DFT results

With r2SCAN, we obtain for the (10-14) Re2C surface in R3m a surface energy of 3.37 J/m². With LDA, we obtain for the (102) Hg2SeS surface in P-4m2 a surface energy of 0.33 J/m². With DD-r²SCANH with spin-orbit coupling, we obtain for BaYZn3GaO7 in P6_3mc a theoretical band gap of 5.23 eV. With r2SCAN, we obtain for KEuMo2O8 in P-1 an E_form of -2.50 eV per atom. Calculations on the (010) surface of SrCr2O4 in Pmmn with r2SCAN yield a surface energy of 1.42 J/m². Calculations on PrAsTe in Pnma with r2SCAN yield an a-axis lattice thermal conductivity at 300 K (r2SCAN, phonon BTE) of 4.37 W/(m K), a component of the lattice thermal conductivity tensor along b at 300 K (DFT-r2SCAN, BTE) of 6.35 W/(m K), a phonon thermal conductivity along the c axis at 300 K from r2SCAN Boltzmann transport calculations of 3.33 W/(m K), a phonon mean free path at 50% cumulative lattice thermal conductivity at 300 K (BTE, r2SCAN) of 28.7 nm, an average lattice thermal conductivity κL at 300 K without isotope scattering (Boltzmann transport equation, r2SCAN) of 4.76 W/(m K) and a 4-phonon to total scattering rate ratio for heat-carrying modes (phonon BTE, r2SCAN, 300 K) of 5.6 %. With r2SCAN, we obtain for the (211) surface of Sc4Ni3Ga in Im-3m (no spin) a surface energy of 1.52 J/m². Calculations on MnFeAl in P4/nmm with r²SCAN+rVV10 yield a second-largest principal plasma energy ħω_p as a fraction of the largest of 1, a solar absorptance of a flat surface of 41 %, a visible light transmittance of a film 10 nm thick of 26 %, a quasi-static Q_LSPR (−ε1/ε2) at 633 nm of 0.20, an optical reflectivity at a wavelength of 633 nm of 58 % and a reflectance difference between polarizations at 633 nm of 11 points. Calculations on Li2Nb4O11 in C2/c with r²SCANh yield a high-frequency relative permittivity of 5.08, a min. optical phonon freq. (Γ point) of -110 1/cm and a highest phonon frequency at Γ with the non-analytical term correction of 928 1/cm. With HSEsol, we obtain for CuAu-ordered InGaSb2 an E_form of -0.20 eV per atom. Calculations on MgCd3Te4 in P-43m with DD-r²SCANH with spin-orbit coupling yield an Eg^dir − Eg (DD-r2SCANH) of 0.00 eV. With r2SCAN, we obtain for ZrPt2Cu in P4/mmm a calculated density of 14.37 g cm⁻³, a ΔE vs. competing phases of 160 meV per atom, an E_coh per atom of 5.97 eV per atom and an electronic DOS g(EF) of 0.64 per eV per atom. With perturbation theory (r²SCAN), we obtain for AgZnInTe3 in C222 (temperature: 900, bands: hse06, carriers: electrons, doping: 19) an ε∞ used in AMSET of 9.4. Calculations on Ca5MnO6 in C2/m (temperature: 300, grain: 20, mass of: Mn, mass: 20.0) with Boltzmann equation in r²SCAN+U, with Mn's mass set to 20 yield an average phonon linewidth-to-frequency ratio at 300 K from the r2SCAN+U Boltzmann transport equation with the mass of one element modified of 2.72 %, a 4ph share of the total scattering rate of heat-carrying phonons at 300 K (r2SCAN+U phonon BTE, mass substitution on one element) of 20.2 % and a phonon mean free path at 50% cumulative lattice thermal conductivity at 300 K (BTE, r2SCAN+U, one element's mass changed) of 21.6 nm. With PBEsol, we obtain for Cr5SiB2 in I4/mcm a bulk modulus K of 274 GPa. Calculations on NaScGe2O6 pyroxene (temperature: 300) with PBEsol yield a κL in the highest-conductivity direction (BTE, PBEsol, 300 K) of 3.13 W/(m K), an orientation-averaged κph at 300 K with all elements monoisotopic, from PBEsol Boltzmann transport of 2.42 W/(m K), a 4ph share of the total scattering rate of heat-carrying phonons in a PBEsol phonon BTE calculation at 300 K of 23.7 %, a MFP above which phonons contribute half of κL at 300 K from the Boltzmann transport equation with PBEsol of 10.3 nm, an a-axis lattice thermal conductivity at 300 K (BTE, PBEsol) of 1.97 W/(m K) and a κL along b at 300 K (BTE, PBEsol) of 2.25 W/(m K). Calculations on the (010) YSe5 surface in Cmcm with r²SCAN+rVV10 yield a WF of 6.04 eV. Calculations on In4Se in I4/m with Meep, on r²SCAN+rVV10 yield a wire-grid polarisation extinction ratio for 193 nm light of 4.4 dB and a wire-grid transmittance T at λ = 193 nm of 27 %. Calculations on Ti3SnO8 in P2 with r2SCAN yield a high-frequency relative permittivity of 5.88, a min. optical phonon freq. (Γ point) of 135 1/cm, a highest phonon frequency at Γ with the non-analytical term correction of 827 1/cm and a mean infrared-active phonon frequency of 200 1/cm. Calculations on CsCuO2 in Cmcm with r²SCAN+U yield a calculated density of 4.33 g cm⁻³ and a ΔE vs. competing phases of -30 meV per atom. With Meep, on r²SCAN with the gap of HSE06, we obtain for CdSc2S4 thiospinel a zone efficiency of a planar lens at 532 nm of 57.7 %. Calculations on AgPN2 in I-42d with G0W0 with spin-orbit coupling yield a theoretical band gap of 3.41 eV. Calculations on the (10-1) surface of TiTa5C6 in C2/m with r2SCAN yield a surface energy of 1.78 J/m². Calculations on Tb2Ni2In in Cmmm with r2SCAN yield a bulk modulus K of 85 GPa. With r2SCAN, we obtain for MnPtSb6 in C2/m a bulk modulus K of 49 GPa. Calculations on BaSr2Ga4 in Immm with r2SCAN yield a magnetic moment per atom of 0.00 μB per atom. With r²SCAN+rVV10, we obtain for Cu2ScTe3 in C2/m (remark: without scattering by electrons; metallic, and in good metals electrons carry most of the heat; the lattice part leaves out scattering by electrons, so may be too high) an a-axis lattice thermal conductivity at 300 K (r2SCAN, phonon BTE) of 2.47 W/(m K), a component of the lattice thermal conductivity tensor along b at 300 K (DFT-r2SCAN, BTE) of 3.35 W/(m K), a phonon thermal conductivity along the c axis at 300 K from r2SCAN Boltzmann transport calculations of 1.75 W/(m K), an average lattice thermal conductivity κL at 300 K without isotope scattering (Boltzmann transport equation, r2SCAN) of 2.58 W/(m K) and a highest principal lattice thermal conductivity (LTC) at 300 K from an r2SCAN phonon BTE calculation of 3.35 W/(m K). With r²SCAN, static, by perturbation theory, we obtain for CdGa4As4S in R3m a max. static d_eff (all polarizations parallel) of 103.56 pm/V and a static powder d_eff of 73.63 pm/V. With HSE06, we obtain for BaNd2S4 in I-42d (remark: 4f levels left out) a theoretical smallest direct gap of 2.93 eV and a theoretical band gap in the presence of spin-orbit coupling of 2.74 eV. Calculations on Cu2HgSiTe2Se2 in Fmm2 with r²SCANh yield a magnetic moment per atom of 0.00 μB per atom. With r2SCAN, we obtain for the (11-22) Sr4Cd3Si5 surface in P6_3/mmc a WF of 3.35 eV. With r²SCAN+rVV10, we obtain for MgHg2Se3 in Imm2 a modulus of rigidity of 14 GPa and a tensile modulus of 38 GPa.